First-principles data

When a Zn atom (bonded to 5 O; 2.84 Å from the defect) at interstitial H (charge -1; as H on metal; nearest metals Ga at 1.6 Å, Zn at 2.5 Å, Zn at 2.8 Å, Ga at 3.1 Å and Ga at 3.2 Å) in amorphous InGaZnO$_4$ generated with a cooling rate of 270 K/ps is calculated with HSE06 on r²SCAN geometries (remark: such values missed their lab check; a learned potential made the glass; usually not the lowest form at this charge), the ⁶⁷Zn NQCC (C_Q) is -24.8 MHz.